Computed values

crystal & space group & system & theory & result \\
\hline
CdAsP & C2, no. 5 & at 2 GPa & r2SCAN & lattice constant a 7.367 Å; lattice constant b 5.607 Å; lattice constant c 6.298 Å; density 5.843 g/cm³; mean distance to the nearest neighbour 2.481 Å; shortest distance from Cd to its first shell of neighbours 2.819 Å \\
Ni$_{3}$Pt$_{4}$Mo & I4/mmm, no. 139 & at 6 GPa & PBEsol & lattice constant a 3.786 Å; lattice constant c 14.58 Å; density 16.73 g/cm³; mean distance to the nearest neighbour 2.604 Å \\